NbAlMo6 (space group P4/mmm) (+4.5% biaxial strain in the (001) plane, other dimensions held) was studied in SCAN, where its average DOS within approximately ±0.2 eV of the Fermi level equals 0.984 states/eV per atom.

In4Al3As4Bi3 (space group R3m) was studied in PET-OMAD-S (machine-learned potential), where its VRH shear modulus G equals 17.22 GPa, its polycrystalline Young's modulus (Hill) equals 46.05 GPa, its elastic modulus C11 equals 71.10 GPa, its elastic modulus C12 equals 33.91 GPa, its elastic modulus C13 equals 31.59 GPa and its elastic modulus C33 equals 88.19 GPa.